DFT-r2SCAN run on substitutional Cu on the Al site at the Σ3 (112)[1-10] symmetric tilt grain boundary of CsCl-type NiAl, on an Al site at a distance of 1.3 Å from the grain boundary plane, 1 solute atom per 0.80 nm² of boundary (remark: not checked against measurements) finished: segregation energy from a substitutional site in bulk NiAl (negative if bound) = -0.35 eV